DFT results

InGaZnO4 in a low-density amorphous state at 4.75 g/cm³, O atom (bonded to 1 In, 1 Ga and 1 Zn at 1.80 to 2.13 Å), melt-quench model no. 3, without defects by LAK on r2SCAN geometries (remark: such values missed their lab check; a learned potential made the glass) => ¹⁷O quadrupole coupling C_Q (eQV_zz/h) 5.43 MHz